Simulation summary

Calculations on a neutral Mg-on-Sn antisite (site 1 of 2) in CsRbMgSn [Amm2] (32-atom cell) with optB86b-vdW (remark: doubtful: the moment doesn't fit the electron count, so bands are partly filled on this k-mesh) yield a calculated highest occupied to lowest unoccupied eigenvalue gap of 0.000 eV.
With r²SCAN+D3(BJ), we obtain for trigonal ordered Sn$_{0.5}$Ge$_{0.5}$S$_{0.5}$Se$_{1.5}$ [P3m1] a calculated highest occupied to lowest unoccupied eigenvalue gap of 0.167 eV.
Calculations on a neutral Ga vacancy (next to 2 As and 2 Sb) in Ga4AlAs2Sb3 [Cm] (30-atom cell) with PBEsol yield a calculated highest occupied to lowest unoccupied eigenvalue gap of 0.000 eV.
With SCAN+rVV10, we obtain for neutral cadmium on the tellurium site (CdTe) (site 2 of 5) in trigonal Mg$_{2}$Cd$_{4}$SeTe$_{5}$ [P3m1] (48-atom cell) (remark: doubtful: the k-points may have missed a band edge, or a crossing of bands) a calculated highest occupied to lowest unoccupied eigenvalue gap of 0.311 eV.
Calculations on silicon on the arsenic site (SiAs) in hexagonal Rb$_{2}$KAs (rubidium potassium arsenide) [P6$_{3}$/mmc] (1 in 8) with PBEsol yield a calculated highest occupied to lowest unoccupied eigenvalue gap of 0.000 eV.
With LDA, we obtain for trigonal HfPtS$_{2}$Se$_{2}$ [P3m1] a calculated highest occupied to lowest unoccupied eigenvalue gap of 0.000 eV.
Calculations on calcium on the titanium site (CaTi) (3-fold site) in 413 MAX phase Ti$_{4}$AlN$_{3}$ (12.5% Ca) with AM05 yield a calculated highest occupied to lowest unoccupied eigenvalue gap of 0.000 eV.
With HSE06, we obtain for titanium on the yttrium site (TiY) in tetragonal BaYF$_{5}$ (barium yttrium fluoride) [P4/mmm] (1 in 4) a calculated highest occupied to lowest unoccupied eigenvalue gap of 3.181 eV, a net μ$_{spin}$ per cell of 1 μ_B and a maximum local spin moment of 0.921 μ_B.
Calculations on HgCdSTe [R3m] with HSE06 yield a calculated highest occupied to lowest unoccupied eigenvalue gap of 0.046 eV.
Calculations on trigonal ordered Cd$_{0.5}$Hg$_{0.5}$Se$_{0.5}$Te$_{0.5}$ [P3m1] with HISS yield a calculated highest occupied to lowest unoccupied eigenvalue gap of 0.177 eV.
With LDA, we obtain for iodine on the selenium site (ISe) (site 1 of 6) in trigonal ordered CdSe$_{0.75}$Te$_{0.25}$ [P3m1] (1 in 18) a calculated highest occupied to lowest unoccupied eigenvalue gap of 0.000 eV.
With r²SCAN0, we obtain for chlorine on the sulfur site (ClS) (site 1 of 4) in monoclinic CsCr$_{5}$S$_{8}$ (cesium chromium sulfide) [C2/m] (6.25% Cl) (remark: not the ground state; doubtful: the k-mesh, or the interpolation on it, may be too coarse) a calculated highest occupied to lowest unoccupied eigenvalue gap of 0.915 eV.
With HISS, we obtain for sulfur on the chlorine site (SCl) in a sheet of tungstyl chloride (25% S) a calculated highest occupied to lowest unoccupied eigenvalue gap of 1.805 eV, a net μ$_{spin}$ per cell of 1 μ_B and a maximum local spin moment of 0.658 μ_B.
With rVV10, we obtain for a neutral selenium interstitial (Se$_{i}$) in trigonal ordered MoS$_{0.25}$Se$_{1.5}$Te$_{0.25}$ [P3m1] (48-atom cell) (remark: doubtful: the cells may differ in a second way, such as a distortion that only some of them made, so their differences needn't come from the stated change) a calculated highest occupied to lowest unoccupied eigenvalue gap of 0.059 eV.
Calculations on neutral cobalt on the niobium site (CoNb) in trigonal NbCoTe$_{2}$ (niobium cobalt telluride) [P3m1] (36-atom cell) with r²SCAN yield a calculated highest occupied to lowest unoccupied eigenvalue gap of 0.000 eV.
With AM05, we obtain for monoclinic Cd$_{11}$RuTe$_{12}$ (cadmium ruthenium telluride) [C2] (remark: doubtful: the moment doesn't fit the electron count, so bands are partly filled on this k-mesh) a calculated highest occupied to lowest unoccupied eigenvalue gap of 0.000 eV.